Simulation summary

With r²SCAN, we obtain for K3N3W [#63] a per-atom electron population of the occupied K(3p) states of 6.0, a barycentre of the filled part of the K 3p band referenced to the valence band edge E_v of -13.80 eV, a per-atom electron population of the occupied W(5d) states of 3.6, a barycentre of the filled part of the W 5d band referenced to the valence band edge E_v of -3.16 eV, a per-atom electron population of the occupied N(2p) states of 4.3 and a barycentre of the filled part of the N 2p band referenced to the valence band edge E_v of -1.77 eV.